DFT results

Task: estimate the PBEsol result for the band of the twist of BH2 bonded to Ge and Si (mixed with the Ge-B stretch of BH2 bonded to Ge and Si; the higher in wavenumber of 2 such; one mode per cell) at the reacting site after the step BH3(g) + H* → BH2* + H2(g) (at a surface Ge atom next to Si) on H-covered Si(001)-2×1 (2.4 nm² cell) (remark: the product may have lower forms).
Answer: harmonic frequency ω 615 1/cm

Task: estimate the ωB97M(2)//PBE0-D3(BJ) result for the gas-phase reaction Nb(OEt)5 → Nb(OEt)4 + OEt (remark: not checked against measurements).
Answer: bond dissociation enthalpy at 298 K 389.3 kJ/mol